Simulation summary

Hf$_3$Ta$_2$Ge$_2$As$_2$ in Pnma, No. 62
functional: DFT-r2SCAN
density: 12.44 g/cm³
crystal binding energy relative to isolated atoms: 6.04 eV atom⁻¹
D(E$_F$): 0.488 per eV per atom

Pr6Y17Mg4Pt7 in P63mc
functional: DFT-PBEsol
density: 6.94 g/cm³
D(E$_F$): 1.14 per eV per atom